Computed values

1. amorphous Hf2Si2O5N2, H on O's site, mean over sites, Fermi level at the valence band's top, against H2 molecules and O2 molecules: r²SCAN (remark: the same calculation in HSE06 failed its lab check in oxides; a learned potential made the glass) ΔE<sub>f</sub> (charge state +1) 3.12 eV, ΔE<sub>f</sub> (charge state 0) 6.04 eV, ΔE<sub>f</sub> (charge state -1) 8.08 eV
2. amorphous In2O3, Hf on In's site, mean over sites, Fermi level at the valence band's top, against hcp Hf and tetragonal In: r²SCAN (remark: the same calculation in HSE06 failed its lab check; a learned potential made the glass) ΔE<sub>f</sub> (charge state +1) -7.04 eV
3. amorphous In–Ga–Zn–O (14.3 at.% In, 14.3 at.% Ga, 14.3 at.% Zn and 57.1 at.% O), Sr dopant on an In site, site-averaged, E<sub>F</sub> at VBM, μ from fcc Sr and tetragonal In: r²SCAN (remark: the same calculation in HSE06 failed its lab check; a learned potential made the glass) ΔE<sub>f</sub> (charge state 0) -0.87 eV, ΔE<sub>f</sub> (charge state -1) -0.56 eV
4. amorphous Si–O (33.3 at.% Si and 66.7 at.% O), Fe dopant on a Si site, site average, Fermi energy at the valence-band edge, relative to body-centred cubic iron and elemental silicon: r²SCAN (remark: the same calculation in HSE06 failed its lab check; a learned potential made the glass) ΔE<sub>f</sub> (charge state +1) 5.87 eV, ΔE<sub>f</sub> (charge state 0) 6.19 eV, ΔE<sub>f</sub> (charge state -1) 8.38 eV, ΔE<sub>f</sub> (charge state -2) 14.72 eV